a (100)-oriented NiHfAs$_2$ surface (No. 129) (slab thickness = 9.5 Å) was studied in HISS, where its average DOS within approximately ±0.2 eV of the Fermi level equals 0.323 states/eV per atom.
Within HSE06, the (110) surface of Ta2MoPd (P4/mmm) (11.4 Å film) (remark: doubtful) is found to have an average DOS within approximately ±0.2 eV of the Fermi level of 0.546 states/eV per atom.
Within r2SCAN+rVV10, Y4Zn3Sn (R-3m) is found to have an average DOS within approximately ±0.2 eV of the Fermi level of 0.636 states/eV per atom.
Within HSE06, a (001) film of Nb (about 14 Å thick) is found to have an average DOS within approximately ±0.2 eV of the Fermi level of 0.905 states/eV per atom.
Within r2SCAN+D3(BJ)+SOC, the (11-20) surface of Sc2PAs (R-3m) (9.4 Å film) is found to have an average DOS within approximately ±0.2 eV of the Fermi level of 0.290 states/eV per atom.
Within HSE06, a (010)-oriented PtAu$_4$Ag surface (No. 36) (slab thickness = 14.8 Å) (remark: doubtful: the cells may differ in a second way, such as a distortion that only some of them made, so their differences needn't come from the stated change) is found to have an average DOS within approximately ±0.2 eV of the Fermi level of 0.291 states/eV per atom.
Within r²SCAN, a (100)-oriented BaTeSe surface (No. 44) (slab thickness = 8.7 Å) is found to have an average DOS within approximately ±0.2 eV of the Fermi level of 0.207 states/eV per atom.
Within r²SCAN, the (11-20) surface of elemental iron (Fe) (No. 191) (slab thickness = 3.8 Å) is found to have an average DOS within approximately ±0.2 eV of the Fermi level of 1.152 states/eV per atom, a spin polarisation near the Fermi level of -74.35 % and a maximum atom-resolved spin moment of 2.962 μB.
Within HISS+SOC, a (110)-oriented MgYNiCu surface (No. 216) (slab thickness = 4.6 Å) (remark: doubtful: the k-mesh, or the interpolation on it, may be too coarse) is found to have an average DOS within approximately ±0.2 eV of the Fermi level of 0.504 states/eV per atom.
Sc4Ag2CuAl (R-3m) was studied in HSE06, where its average DOS within approximately ±0.2 eV of the Fermi level equals 0.550 states/eV per atom.
a (100)-oriented Ag$_3$Cu surface (No. 129) (slab thickness = 8.5 Å) was studied in r²SCAN (remark: doubtful), where its average DOS within approximately ±0.2 eV of the Fermi level equals 0.347 states/eV per atom.
Ag$_4$Al$_3$ (No. 160) was studied in SCAN+rVV10 (remark: doubtful), where its average DOS within approximately ±0.2 eV of the Fermi level equals 0.317 states/eV per atom.